Computed values

Q: What does DFT-r2SCAN give for Br2 Cu3 O4 Ra2 (space group I4/mmm, no. 139)?
A: The DOS(E_F) (with SOC) is 0.15 per eV per atom.